- In<sub>2</sub>SnBr<sub>2</sub>Cl<sub>2</sub> (space group C2/m, no. 12): r²SCAN+rVV10 shifted to the HSE06 gap theoretical onset–gap separation (E<sub>onset</sub> − E<sub>gap</sub>) 0.04 eV, absorption threshold for vertical transitions at α = 10 μm⁻¹ 3.17 eV, direct absorption coefficient at 589 nm 0.00 per μm, ideal PCE at 0.5 μm absorber thickness (direct transitions only) 19.1 %
- Mg<sub>3</sub>BiSb (space group P2<sub>1</sub>/m, no. 11): r²SCAN shifted to the HSE06 gap with spin–orbit coupling theoretical onset–gap separation (E<sub>onset</sub> − E<sub>gap</sub>) 0.60 eV, absorption threshold for vertical transitions at α = 10 μm⁻¹ 2.02 eV, direct absorption coefficient at 589 nm 12 per μm, ideal PCE at 0.5 μm absorber thickness (direct transitions only) 10.5 %